DFT results

RPBE at r²SCAN's lattice run on bixbyite scandium oxide, nearest-neighbor Vac_O–N_O pair, C1-symmetric defect with net charge -1 finished: average distance between the defect N atom and 4 neighboring Sc atoms = 2.066 Å